DFT results

compound & space group & system & theory & remark & result \\
\hline
gadolinium rhenium silicide (GdRe4Si2) & #58 & pair of Re_Si and Si_Re antisite defects, charge: 0 & r²SCAN & - & energy to exchange two nearby atoms 2.98 eV \\
delta-AuSn & #194 & dilute Sc dopant & r²SCAN & it replaces Sn; with a chemical potential of -0.26 eV for the replaced atom & heat of solution from its element -1.51 eV \\
indium aluminum phosphide (InAl3P4) & #215 & substitutional oxygen on the phosphorus site & HSE06 & - & transition level above valence band (+1/-1) 1.52 eV; transition level below conduction band (+1/-1) 0.89 eV \\
Ba2SiSe4 & P21/m & Si on Se's site, site 2e at 0.59 0.25 0.36 & r²SCAN+rVV10 with HSE06 band edges & - & unpaired electrons (charge +2) 0.00; unpaired electrons (charge +1) 1; unpaired electrons (charge 0) 2; unpaired electrons (charge -1) 1; unpaired electrons (charge -2) 0.00 \\